Computed values

We ran HSE06 on trigonal Mg₂ZnCl₆ (P3̄1m) and found that its computed Eg is 6.27 eV.
We ran HSE06 on hexagonal HgSe (P6₃/m) and found that its computed Eg is 0.28 eV. In the lab, HgSe (F-43m) shows a band gap of 0.0 eV (zero-gap material).